First-principles data

[hybrid DFT (HSE06)] nitrogen substituting for oxygen near the interface of amorphous Al2O3 on amorphous InGaZnO4, 3-coordinated site (all Al) in amorphous Al2O3, 1.4 Å away from interface 2 (remark: one site in one model; a metastable level; not converged with the cell's size; this method missed its lab check; includes rebonding): vertical CTL (+2 → +1) referenced to the VBM of a-InGaZnO4 = 3.28 eV, Franck-Condon shift in the final state of the +2 → +1 charge transition = 2.07 eV, ΔQ = (Σ m_i ΔR_i²)^½ between charge states +2 and +1 = 7.4 amu^½ Å